DFT results

1. Ga₃P₂As(100) [I4̄m2, #119], 7.8 Å thick layer: HSE06@PBE electron affinity 3.82 eV
2. NbRh [P4/mmm, #123], Mo_Nb, 1 of 16 replaced: DFT (LDA) (remark: doubtful: it includes the strain energy of another functional's geometry) substitution energy 0.25 eV